Formula  Symmetry  Theory  Calculated band gap E<sub>g</sub> [eV]
orthorhombic HfZr<sub>5</sub>VSb<sub>2</sub> (hafnium zirconium vanadium antimonide)  Amm2  r2SCAN  0.00
monoclinic Ba<sub>3</sub>LaO<sub>4</sub> (barium lanthanum oxide)  C2/m  HSE06  0.00